Computed values

[r2SCAN] monoclinic Sr3IrAu in C2/m, #12: field gradient Vzz (Ir) = 5.72 ×10²¹ V/m², field gradient's asymmetry (Ir) = 0.76, quadrupole coupling size (Ir) = 113 MHz, highest NQR line (Ir) = 61.7 MHz, field gradient Vzz (Au) = 14.1 ×10²¹ V/m², field gradient's asymmetry (Au) = 0.81
[r²SCAN + SOC] BiScCr2O6 in R3: magnetic anisotropy constant = -0.10 MJ/m³, magnetic anisotropy energy = -0.035 meV per magnetic atom
[r²SCAN + SOC] tetragonal Sr2CoAsN in P4/mmm, #123: orbital moments (spins along a, As) = 0.005 μB
[r²SCAN + SOC] tetragonal VPd5Al in P4/mmm, #123: orbital moments (spins along c, V) = 0.011 μB, orbital moments (spins along a, V) = 0.012 μB
[r2SCAN] MnFe6Ge6 in P6/mmm, neutral Fe vacancy, Fe-rich (remark: ends as Mn on Fe's site, 4.8 Å from a vacancy of Mn): change of net moment = -4.3 μB
[r2SCAN] triclinic Mn2WSe4 in P1, #1: rms displacement along one axis at 0 K (Mn) = 0.045 Å, rms displacement along one axis at 0 K (W) = 0.031 Å, rms displacement along one axis at 0 K (Se) = 0.042 Å
[r²SCAN+rVV10 with HSE06 band edges] PtTeS/PtTe2 bilayer (remark: unreliable, as it has next to no gap; this method failed a lab check: barrier for holes): hole barrier from the lower sheet into the upper = 1.146 eV
[r²SCAN shifted to the HSE06 gap] monoclinic Ag2TiF7 in C2/c, #15: direct absorption at 589 nm = 6.6 per μm, efficiency of an ideal solar cell 0.5 μm thick by direct absorption = 20.2 %
[r²SCAN+rVV10] I41md NbAs(001) on R3m GeTe(11-20): interface dipole = -0.28 eV
[r²SCAN+rVV10] cubic Li2Se(110)/trigonal SiO2(01-11) junction: work of separation = 0.85 J/m², interface dipole = -0.12 eV
[r²SCAN + SOC] ZrFe5Ga7 in Imm2: magnetic anisotropy energy = 0.020 meV per magnetic atom, magnetic anisotropy field = 0.30 T, magnetic hardness parameter = 0.46, bound on the energy product = 100 kJ/m³
[r²SCAN + SOC] tetragonal CrCuAl2 in P4/mmm, #123: magnetic anisotropy constant = 0.093 MJ/m³, magnetic anisotropy energy = 0.032 meV per magnetic atom
[r2SCAN] trigonal Mg7Au2 in P-3m1, #164: field gradient Vzz (Au) = 9.28 ×10²¹ V/m², field gradient's asymmetry (Au) = 0.00, quadrupole coupling size (Au) = 123 MHz, highest NQR line (Au) = 61.4 MHz
[r²SCAN+rVV10] orthorhombic Y3IrTe2 in Immm, #71: energy above hull = 89 meV/atom, cohesive energy = 5.57 eV/atom, states at Fermi level = 0.54 per eV per atom, unenhanced Sommerfeld coefficient = 7.62 mJ/(mol K²), formation energy with spin-orbit coupling = -1.290 eV/atom
[r²SCAN+rVV10 with HSE06 band edges] Fd-3m C(100) on I4mm BaSrTi2O6(110) [perovskite (100)]: valence offset (film less substrate) = 1.78 eV, conduction offset (film less substrate) = 3.78 eV
[r2SCAN] monoclinic Sc5Ir2 in C2/c, #15, 193Ir Mössbauer spectrum: quadrupole splitting (Ir) = 3.53 mm/s, field gradient Vzz (Ir) = 21.4 ×10²¹ V/m², field gradient's asymmetry (Ir) = 0.66